DFT results

oxidation of the Ge-Ge bond of cluster-model germanium, Ge(GeH3)3-GeH3, by H2O2 with added NH3 in water, 3 further explicit waters, etchant at 1 mol/L, its parts already together, one-step oxidation
functional: ωB97M-V/SMD//B3LYP-D4
remark: this method missed its lab check; probably too high, as this functional overestimates saddles with a long O-O bond; ωB97M-V's barriers for Ge and SiGe are far above those from measured etch rates
gas-phase ΔE_el part of the activation Gibbs energy at 25 °C: 106.8 kJ mol⁻¹
implicit-solvent correction to the activation free energy at 25 °C: -30.5 kJ mol⁻¹
ΔZPE‡ at 25 °C: 4.8 kJ mol⁻¹
thermal enthalpy term in the activation free energy at 25 °C: 0.4 kJ mol⁻¹
entropic component of the activation free energy (−TΔS, 25 °C): 58.6 kJ mol⁻¹

Si-N bond scission by aqueous H3PO4 in SiF3-NHSiH3 (a model cluster for Si3N4), 4 further explicit waters, etchant at 1 mol/L, associative path
functional: ωB97M-V/SMD//B3LYP-D4
remark: this method missed its lab check; another path, with a much lower barrier, may be taken instead; ωB97M-V's Si-N barriers are far below those from measured etch rates
gas-phase ΔE_el part of the activation Gibbs energy at 25 °C: 75.5 kJ mol⁻¹
implicit-solvent correction to the activation free energy at 25 °C: -10.6 kJ mol⁻¹
ΔZPE‡ at 25 °C: -12.9 kJ mol⁻¹
thermal enthalpy term in the activation free energy at 25 °C: 1.1 kJ mol⁻¹
entropic component of the activation free energy (−TΔS, 25 °C): -5.4 kJ mol⁻¹

Sc-N bond breaking by H2O in the water-solvated ScF2(H2O)-NHSc(OH)2(H2O) cluster model of ScN, 3 further explicit waters, in pure water, hydrolysis
functional: ωB97M-V/SMD//B3LYP-D4
remark: this method missed its lab check; the metal has fewer neighbors than in many solids, so may react far more easily than its film; the metal may hold too few waters; ωB97M-V's barriers on metals are below measured ones; forms with a further bridge, which can be much lower, were left out
gas-phase ΔE_el part of the activation Gibbs energy at 25 °C: 90.9 kJ mol⁻¹
implicit-solvent correction to the activation free energy at 25 °C: -38.1 kJ mol⁻¹
ΔZPE‡ at 25 °C: -6.7 kJ mol⁻¹
thermal enthalpy term in the activation free energy at 25 °C: 0.3 kJ mol⁻¹
entropic component of the activation free energy (−TΔS, 25 °C): -1.4 kJ mol⁻¹

the aqueous oxidation of the Si-H bond of SiH(SiH3)(OH)-H (a cluster model of silicon) by peracetic acid, 3 further explicit waters, etchant at 1 mol/L, multistep oxidation
functional: ωB97M-V/SMD//B3LYP-D4
remark: this method missed its lab check
gas-phase ΔE_el part of the activation Gibbs energy at 25 °C: 59.8 kJ mol⁻¹
implicit-solvent correction to the activation free energy at 25 °C: -13.8 kJ mol⁻¹
ΔZPE‡ at 25 °C: 1.0 kJ mol⁻¹
thermal enthalpy term in the activation free energy at 25 °C: -0.1 kJ mol⁻¹
entropic component of the activation free energy (−TΔS, 25 °C): 51.2 kJ mol⁻¹

Si–H bond oxidation by peracetic acid (PAA) in water for the Si(SiH3)(SnH3)(OH)-H cluster model of SiGeSn, 3 further explicit waters, etchant at 1 mol/L, multistep oxidation
functional: ωB97M-V/SMD//B3LYP-D4
remark: this method missed its lab check
gas-phase ΔE_el part of the activation Gibbs energy at 25 °C: 60.1 kJ mol⁻¹
ΔZPE‡ at 25 °C: -1.5 kJ mol⁻¹
thermal enthalpy term in the activation free energy at 25 °C: 1.2 kJ mol⁻¹
entropic component of the activation free energy (−TΔS, 25 °C): 51.9 kJ mol⁻¹

aqueous-phase scission of the germanium–silicon bond in Ge(SiH3)(OH)2-SiH3 (a molecular model for SiGe) by the HF2⁻ ion, 6 further explicit waters, etchant at 1 mol/L, associative path
functional: ωB97M-V/SMD//B3LYP-D4
remark: this method missed its lab check; ωB97M-V's barriers for Ge and SiGe are far above those from measured etch rates
gas-phase ΔE_el part of the activation Gibbs energy at 25 °C: 35.4 kJ mol⁻¹
implicit-solvent correction to the activation free energy at 25 °C: 46.9 kJ mol⁻¹
ΔZPE‡ at 25 °C: 2.9 kJ mol⁻¹
thermal enthalpy term in the activation free energy at 25 °C: -0.9 kJ mol⁻¹
entropic component of the activation free energy (−TΔS, 25 °C): 55.8 kJ mol⁻¹

reaction of Si(NHSiH3)3-NH2 (cluster model of silicon nitride) with HO2⁻ in water that cleaves the Si-N bond of the cluster while leaving the O-O bond of HO2⁻ intact, 3 further explicit waters, etchant at 1 mol/L, associative path
functional: ωB97M-V/SMD//B3LYP-D4
remark: this method missed its lab check; ωB97M-V's Si-N barriers are far below those from measured etch rates
gas-phase ΔE_el part of the activation Gibbs energy at 25 °C: -103.3 kJ mol⁻¹
ΔZPE‡ at 25 °C: 9.7 kJ mol⁻¹
thermal enthalpy term in the activation free energy at 25 °C: -5.7 kJ mol⁻¹
entropic component of the activation free energy (−TΔS, 25 °C): 67.6 kJ mol⁻¹

aqueous-phase oxidation of In(OH)2(H2O)-AsH2 (a model cluster for InAs) with H2O2 at the In-As bond, 1 further explicit water, etchant at 1 mol/L, multistep oxidation
functional: ωB97M-V/SMD//B3LYP-D4
remark: this method missed its lab check; probably too high, as this functional overestimates saddles with a long O-O bond; the metal has fewer neighbors than in many solids, so may react far more easily than its film; the metal may hold too few waters; ωB97M-V's barriers on metals are below measured ones
gas-phase ΔE_el part of the activation Gibbs energy at 25 °C: 209.3 kJ mol⁻¹
implicit-solvent correction to the activation free energy at 25 °C: -58.7 kJ mol⁻¹
ΔZPE‡ at 25 °C: -17.6 kJ mol⁻¹
thermal enthalpy term in the activation free energy at 25 °C: 10.0 kJ mol⁻¹
entropic component of the activation free energy (−TΔS, 25 °C): -22.8 kJ mol⁻¹

aqueous cleavage of the Ti-N bond of Ti(NH2)3-NHTi(NH2)3 (a cluster model of a nitrogen-rich nitride of Ti) by HF2⁻, 3 further explicit waters, etchant at 1 mol/L, a path on which the metal first binds the new group
functional: ωB97M-V/SMD//B3LYP-D4
remark: this method missed its lab check; rough, as its top isn't a saddle; the metal has fewer neighbors than in many solids, so may react far more easily than its film; the metal may hold too few waters; ωB97M-V's barriers on metals are below measured ones; forms with a further bridge, which can be much lower, were left out
gas-phase ΔE_el part of the activation Gibbs energy at 25 °C: 48.1 kJ mol⁻¹
implicit-solvent correction to the activation free energy at 25 °C: 12.2 kJ mol⁻¹
ΔZPE‡ at 25 °C: -14.9 kJ mol⁻¹
thermal enthalpy term in the activation free energy at 25 °C: 1.9 kJ mol⁻¹
entropic component of the activation free energy (−TΔS, 25 °C): -5.7 kJ mol⁻¹

Si–O bond scission in Si(OSiH3)F2-OSiH3, a molecular model of SiO2, via acidic hydrolysis with H3O⁺ in water, 1 further explicit water, etchant at 1 mol/L, associative path
functional: ωB97M-V/SMD//B3LYP-D4
remark: this method missed its lab check; with so few waters the barrier may be far off
gas-phase ΔE_el part of the activation Gibbs energy at 25 °C: 48.9 kJ mol⁻¹
implicit-solvent correction to the activation free energy at 25 °C: -5.1 kJ mol⁻¹
ΔZPE‡ at 25 °C: 9.9 kJ mol⁻¹
thermal enthalpy term in the activation free energy at 25 °C: -3.1 kJ mol⁻¹
entropic component of the activation free energy (−TΔS, 25 °C): 54.7 kJ mol⁻¹

SiH2-Si bond along an edge of a ten-atom silicon cage with H caps, as on Si(100), under aqueous H2O2/NH3 oxidation, 3 further explicit waters, etchant at 1 mol/L, its parts already together, multistep oxidation
functional: ωB97M-V/SMD//B3LYP-D4
remark: this method missed its lab check
gas-phase ΔE_el part of the activation Gibbs energy at 25 °C: 46.5 kJ mol⁻¹
implicit-solvent correction to the activation free energy at 25 °C: -30.1 kJ mol⁻¹
ΔZPE‡ at 25 °C: 7.2 kJ mol⁻¹
thermal enthalpy term in the activation free energy at 25 °C: -0.2 kJ mol⁻¹
entropic component of the activation free energy (−TΔS, 25 °C): 59.3 kJ mol⁻¹

aqueous-phase scission of the indium–oxygen bond in InF2(H2O)-OIn(OH)2(H2O) (a molecular model for In2O3) by the OH⁻ ion, 3 further explicit waters, etchant at 1 mol/L, hydrolysis
functional: ωB97M-V/SMD//B3LYP-D4
remark: this method missed its lab check; the metal has fewer neighbors than in many solids, so may react far more easily than its film; the metal may hold too few waters; ωB97M-V's barriers on metals are below measured ones; forms with a further bridge, which can be much lower, were left out
gas-phase ΔE_el part of the activation Gibbs energy at 25 °C: 38.5 kJ mol⁻¹
implicit-solvent correction to the activation free energy at 25 °C: -2.6 kJ mol⁻¹
ΔZPE‡ at 25 °C: -4.0 kJ mol⁻¹
thermal enthalpy term in the activation free energy at 25 °C: -0.7 kJ mol⁻¹
entropic component of the activation free energy (−TΔS, 25 °C): 0.5 kJ mol⁻¹

aqueous-phase scission of the silicon–oxygen bond in Si(OH)F2-OSiH3 (a molecular model for SiO2) by the OH⁻ ion, 2 further explicit waters, etchant at 1 mol/L, associative path
functional: ωB97M-V/SMD//B3LYP-D4
remark: this method missed its lab check
gas-phase ΔE_el part of the activation Gibbs energy at 25 °C: 35.2 kJ mol⁻¹
implicit-solvent correction to the activation free energy at 25 °C: 28.5 kJ mol⁻¹
ΔZPE‡ at 25 °C: -7.2 kJ mol⁻¹
thermal enthalpy term in the activation free energy at 25 °C: 0.2 kJ mol⁻¹
entropic component of the activation free energy (−TΔS, 25 °C): -2.4 kJ mol⁻¹

the aqueous cleavage of the Si-Si bond of SiH(SiH3)2-SiH3 (a cluster model of silicon) by HF, no further explicit waters, etchant at 1 mol/L, direct path with no adduct
functional: ωB97M-V/SMD//B3LYP-D4
remark: this method missed its lab check
gas-phase ΔE_el part of the activation Gibbs energy at 25 °C: 178.2 kJ mol⁻¹
implicit-solvent correction to the activation free energy at 25 °C: -17.9 kJ mol⁻¹
ΔZPE‡ at 25 °C: -2.7 kJ mol⁻¹
thermal enthalpy term in the activation free energy at 25 °C: -1.8 kJ mol⁻¹
entropic component of the activation free energy (−TΔS, 25 °C): 31.8 kJ mol⁻¹

reaction of the F⁻ anion with Ge(OH)3–OGe(OH)3 (model compound for GeO2) that cleaves the Ge–O linkage in water, 6 further explicit waters, etchant at 1 mol/L, associative path
functional: ωB97M-V/SMD//B3LYP-D4
remark: this method missed its lab check
gas-phase ΔE_el part of the activation Gibbs energy at 25 °C: 60.5 kJ mol⁻¹
implicit-solvent correction to the activation free energy at 25 °C: 1.5 kJ mol⁻¹
ΔZPE‡ at 25 °C: -4.4 kJ mol⁻¹
thermal enthalpy term in the activation free energy at 25 °C: -1.4 kJ mol⁻¹
entropic component of the activation free energy (−TΔS, 25 °C): 1.2 kJ mol⁻¹

aqueous cleavage of the Hf-O bond of Hf(OH)3-OY(OH)2(H2O) (a cluster model of doped or mixed HfO2) by water, 3 further explicit waters, in pure water, hydrolysis
functional: ωB97M-V/SMD//B3LYP-D4
remark: this method missed its lab check; the metal has fewer neighbors than in many solids, so may react far more easily than its film; the metal may hold too few waters; ωB97M-V's barriers on metals are below measured ones; forms with a further bridge, which can be much lower, were left out
gas-phase ΔE_el part of the activation Gibbs energy at 25 °C: 90.2 kJ mol⁻¹
implicit-solvent correction to the activation free energy at 25 °C: -43.5 kJ mol⁻¹
ΔZPE‡ at 25 °C: -3.0 kJ mol⁻¹
thermal enthalpy term in the activation free energy at 25 °C: 1.8 kJ mol⁻¹
entropic component of the activation free energy (−TΔS, 25 °C): -3.4 kJ mol⁻¹

NH3-induced splitting of Ti(OH)3-OTi(OH)3 (TiO2 model cluster) at its Ti–O bond under aqueous conditions, 3 further explicit waters, etchant at 1 mol/L, a path on which the metal first binds the new group
functional: ωB97M-V/SMD//B3LYP-D4
remark: this method missed its lab check; B3LYP-D4 and ωB97M-V disagree, so the saddle may be misplaced; the metal has fewer neighbors than in many solids, so may react far more easily than its film; the metal may hold too few waters; ωB97M-V's barriers on metals are below measured ones; forms with a further bridge, which can be much lower, were left out
gas-phase ΔE_el part of the activation Gibbs energy at 25 °C: 33.2 kJ mol⁻¹
implicit-solvent correction to the activation free energy at 25 °C: -0.9 kJ mol⁻¹
ΔZPE‡ at 25 °C: 2.0 kJ mol⁻¹
thermal enthalpy term in the activation free energy at 25 °C: -2.7 kJ mol⁻¹
entropic component of the activation free energy (−TΔS, 25 °C): 9.1 kJ mol⁻¹

aqueous F⁻/NH4⁺ cleavage of the Ge–Ge bond in Ge(GeH3)3–GeH3, a cluster model for germanium, 3 further explicit waters, etchant at 1 mol/L, its parts already together, direct path with no adduct
functional: ωB97M-V/SMD//B3LYP-D4
remark: this method missed its lab check; ωB97M-V's barriers for Ge and SiGe are far above those from measured etch rates
gas-phase ΔE_el part of the activation Gibbs energy at 25 °C: 79.8 kJ mol⁻¹
implicit-solvent correction to the activation free energy at 25 °C: 51.6 kJ mol⁻¹
ΔZPE‡ at 25 °C: -15.4 kJ mol⁻¹
thermal enthalpy term in the activation free energy at 25 °C: 3.7 kJ mol⁻¹
entropic component of the activation free energy (−TΔS, 25 °C): 48.8 kJ mol⁻¹

aqueous cleavage of the Si-O bond of Si(OH)3-OPO(OH)2 (a cluster model of phosphosilicate glass) by F⁻ with NH4⁺, 3 further explicit waters, etchant at 1 mol/L, its parts already together, associative path
functional: ωB97M-V/SMD//B3LYP-D4
remark: this method missed its lab check
gas-phase ΔE_el part of the activation Gibbs energy at 25 °C: -16.6 kJ mol⁻¹
implicit-solvent correction to the activation free energy at 25 °C: 39.6 kJ mol⁻¹
ΔZPE‡ at 25 °C: 5.6 kJ mol⁻¹
thermal enthalpy term in the activation free energy at 25 °C: -2.5 kJ mol⁻¹
entropic component of the activation free energy (−TΔS, 25 °C): 5.9 kJ mol⁻¹

the aqueous cleavage of the Ti-O bond of Ti(OH)3-OSi(OH)3 (a cluster model of a silicate of Ti) by H2O2 (keeping its O-O bond), 3 further explicit waters, etchant at 1 mol/L, a path on which the metal first binds the new group
functional: ωB97M-V/SMD//B3LYP-D4
remark: this method missed its lab check; the metal has fewer neighbors than in many solids, so may react far more easily than its film; the metal may hold too few waters; ωB97M-V's barriers on metals are below measured ones; forms with a further bridge, which can be much lower, were left out
gas-phase ΔE_el part of the activation Gibbs energy at 25 °C: 63.2 kJ mol⁻¹
implicit-solvent correction to the activation free energy at 25 °C: -7.0 kJ mol⁻¹
ΔZPE‡ at 25 °C: -13.9 kJ mol⁻¹
thermal enthalpy term in the activation free energy at 25 °C: -0.5 kJ mol⁻¹
entropic component of the activation free energy (−TΔS, 25 °C): -0.2 kJ mol⁻¹

aqueous cleavage of the Si-H bond of Si(OSiH3)3-H (a cluster model of silicon's native oxide) by water (helped by ethylenediamine), 3 further explicit waters, etchant at 1 mol/L, associative path
functional: ωB97M-V/SMD//B3LYP-D4
remark: this method missed its lab check
gas-phase ΔE_el part of the activation Gibbs energy at 25 °C: -9.8 kJ mol⁻¹
implicit-solvent correction to the activation free energy at 25 °C: 15.6 kJ mol⁻¹
ΔZPE‡ at 25 °C: -4.3 kJ mol⁻¹
thermal enthalpy term in the activation free energy at 25 °C: -2.1 kJ mol⁻¹

wet-chemical oxidation of the Si-Ge bond in SiGe (SiH(OH)2-GeH3 cluster) by F⁻-containing aqueous H2O2, 3 further explicit waters, etchant at 1 mol/L, its parts already together, multistep oxidation
functional: ωB97M-V/SMD//B3LYP-D4
remark: this method missed its lab check; ωB97M-V's barriers for Ge and SiGe are far above those from measured etch rates
gas-phase ΔE_el part of the activation Gibbs energy at 25 °C: 88.1 kJ mol⁻¹
implicit-solvent correction to the activation free energy at 25 °C: -31.9 kJ mol⁻¹
ΔZPE‡ at 25 °C: -6.2 kJ mol⁻¹
thermal enthalpy term in the activation free energy at 25 °C: 1.3 kJ mol⁻¹
entropic component of the activation free energy (−TΔS, 25 °C): -0.3 kJ mol⁻¹

oxidative reaction of H2O2 with the Si–H bond of the silicon model cluster Si(SiH3)3–H in aqueous medium, 4 further explicit waters, etchant at 1 mol/L, multistep oxidation
functional: ωB97M-V/SMD//B3LYP-D4
remark: this method missed its lab check
gas-phase ΔE_el part of the activation Gibbs energy at 25 °C: 101.9 kJ mol⁻¹
implicit-solvent correction to the activation free energy at 25 °C: -2.7 kJ mol⁻¹
ΔZPE‡ at 25 °C: -4.3 kJ mol⁻¹
thermal enthalpy term in the activation free energy at 25 °C: 1.1 kJ mol⁻¹
entropic component of the activation free energy (−TΔS, 25 °C): 49.8 kJ mol⁻¹

Si-N bond scission by aqueous HF in Si(OH)3-NHSiH3 (a model cluster for Si3N4), 1 further explicit water, etchant at 1 mol/L, associative path
functional: ωB97M-V/SMD//B3LYP-D4
remark: this method missed its lab check; ωB97M-V's Si-N barriers are far below those from measured etch rates
gas-phase ΔE_el part of the activation Gibbs energy at 25 °C: 1.6 kJ mol⁻¹
implicit-solvent correction to the activation free energy at 25 °C: -1.9 kJ mol⁻¹
ΔZPE‡ at 25 °C: 15.9 kJ mol⁻¹
thermal enthalpy term in the activation free energy at 25 °C: -3.1 kJ mol⁻¹
entropic component of the activation free energy (−TΔS, 25 °C): 49.2 kJ mol⁻¹

the aqueous cleavage of the Ge-H bond of GeH2(SiH3)-H (a cluster model of SiGe) by OH⁻ with N(CH3)4⁺, 3 further explicit waters, etchant at 1 mol/L, its parts already together, direct path with no adduct
functional: ωB97M-V/SMD//B3LYP-D4
remark: this method missed its lab check; rough, as its top isn't a saddle; ωB97M-V's barriers for Ge and SiGe are far above those from measured etch rates
gas-phase ΔE_el part of the activation Gibbs energy at 25 °C: 135.0 kJ mol⁻¹
implicit-solvent correction to the activation free energy at 25 °C: -60.8 kJ mol⁻¹
ΔZPE‡ at 25 °C: -3.7 kJ mol⁻¹
thermal enthalpy term in the activation free energy at 25 °C: 3.6 kJ mol⁻¹
entropic component of the activation free energy (−TΔS, 25 °C): 41.3 kJ mol⁻¹

aqueous cleavage of the Si-Si bond of Si(OH)2-Si on an edge of a ten-atom cage cut from silicon and capped with H, as on a (100) face (a cluster model of silicon) by acid hydrolysis with H3O⁺, 3 further explicit waters, etchant at 1 mol/L, direct path with no adduct
functional: ωB97M-V/SMD//B3LYP-D4
remark: this method missed its lab check; probably too high, as the hydronium must stay beside the bond
gas-phase ΔE_el part of the activation Gibbs energy at 25 °C: 156.6 kJ mol⁻¹
implicit-solvent correction to the activation free energy at 25 °C: -111.2 kJ mol⁻¹
ΔZPE‡ at 25 °C: 11.4 kJ mol⁻¹
thermal enthalpy term in the activation free energy at 25 °C: -7.3 kJ mol⁻¹
entropic component of the activation free energy (−TΔS, 25 °C): 70.8 kJ mol⁻¹

NH2O⁻-induced Si–Si bond breaking in SiH(OSiH3)(SiH3)–SiH3 in water (cluster model for native silicon oxide), 3 further explicit waters, etchant at 1 mol/L, associative path
functional: ωB97M-V/SMD//B3LYP-D4
remark: this method missed its lab check
gas-phase ΔE_el part of the activation Gibbs energy at 25 °C: 79.6 kJ mol⁻¹
implicit-solvent correction to the activation free energy at 25 °C: -8.7 kJ mol⁻¹
ΔZPE‡ at 25 °C: -18.0 kJ mol⁻¹
thermal enthalpy term in the activation free energy at 25 °C: -1.4 kJ mol⁻¹
entropic component of the activation free energy (−TΔS, 25 °C): 3.8 kJ mol⁻¹

Sn–N bond cleavage in SnF3-NHSn(OH)3 (a cluster model of an oxidized tin nitride surface) by HCl in aqueous solution, 3 further explicit waters, etchant at 1 mol/L, its parts already together, a path on which the metal first binds the new group
functional: ωB97M-V/SMD//B3LYP-D4
remark: this method missed its lab check; rough, as its top isn't a saddle; the metal has fewer neighbors than in many solids, so may react far more easily than its film; the metal may hold too few waters; ωB97M-V's barriers on metals are below measured ones; forms with a further bridge, which can be much lower, were left out
gas-phase ΔE_el part of the activation Gibbs energy at 25 °C: 75.1 kJ mol⁻¹
implicit-solvent correction to the activation free energy at 25 °C: 26.2 kJ mol⁻¹
ΔZPE‡ at 25 °C: -4.5 kJ mol⁻¹
thermal enthalpy term in the activation free energy at 25 °C: -0.2 kJ mol⁻¹
entropic component of the activation free energy (−TΔS, 25 °C): -0.1 kJ mol⁻¹

the aqueous cleavage of the Si-F bond of Si(SiH3)3-F (a cluster model of silicon after a halogen's etch) by water, 6 further explicit waters, in pure water, associative path
functional: ωB97M-V/SMD//B3LYP-D4
remark: this method missed its lab check; rough, as its top isn't a saddle
gas-phase ΔE_el part of the activation Gibbs energy at 25 °C: 37.4 kJ mol⁻¹
implicit-solvent correction to the activation free energy at 25 °C: -38.7 kJ mol⁻¹
ΔZPE‡ at 25 °C: 6.8 kJ mol⁻¹

aqueous Ti–O hydrolysis (cluster: Ti(OH)3-OTi(OH)3, model for: TiO2, reagent: H2O, assisting species: NH3), 3 further explicit waters, etchant at 1 mol/L, hydrolysis
functional: ωB97M-V/SMD//B3LYP-D4
remark: this method missed its lab check; B3LYP-D4 and ωB97M-V disagree, so the saddle may be misplaced; the metal has fewer neighbors than in many solids, so may react far more easily than its film; the metal may hold too few waters; ωB97M-V's barriers on metals are below measured ones; forms with a further bridge, which can be much lower, were left out
gas-phase ΔE_el part of the activation Gibbs energy at 25 °C: -2.2 kJ mol⁻¹
implicit-solvent correction to the activation free energy at 25 °C: 31.7 kJ mol⁻¹
ΔZPE‡ at 25 °C: -3.9 kJ mol⁻¹
thermal enthalpy term in the activation free energy at 25 °C: -1.5 kJ mol⁻¹
entropic component of the activation free energy (−TΔS, 25 °C): 4.9 kJ mol⁻¹

Si-Si bond cleavage in Si(SiH3)(OH)2-SiH3 (a cluster model of silicon) by HF in aqueous solution, 4 further explicit waters, etchant at 1 mol/L, associative path
functional: ωB97M-V/SMD//B3LYP-D4
remark: this method missed its lab check
gas-phase ΔE_el part of the activation Gibbs energy at 25 °C: 33.1 kJ mol⁻¹
implicit-solvent correction to the activation free energy at 25 °C: -29.1 kJ mol⁻¹
ΔZPE‡ at 25 °C: 8.8 kJ mol⁻¹
thermal enthalpy term in the activation free energy at 25 °C: -1.7 kJ mol⁻¹
entropic component of the activation free energy (−TΔS, 25 °C): 57.2 kJ mol⁻¹

the aqueous cleavage of the Ga-O bond of GaF2(H2O)-OGa(OH)2(H2O) (a cluster model of Ga2O3) by H2O2 (keeping its O-O bond), 3 further explicit waters, etchant at 1 mol/L, a path on which the metal first binds the new group
functional: ωB97M-V/SMD//B3LYP-D4
remark: this method missed its lab check; the metal has fewer neighbors than in many solids, so may react far more easily than its film; the metal may hold too few waters; ωB97M-V's barriers on metals are below measured ones; forms with a further bridge, which can be much lower, were left out
gas-phase ΔE_el part of the activation Gibbs energy at 25 °C: 17.3 kJ mol⁻¹
implicit-solvent correction to the activation free energy at 25 °C: 22.5 kJ mol⁻¹
ΔZPE‡ at 25 °C: -0.8 kJ mol⁻¹
thermal enthalpy term in the activation free energy at 25 °C: -3.8 kJ mol⁻¹
entropic component of the activation free energy (−TΔS, 25 °C): 8.6 kJ mol⁻¹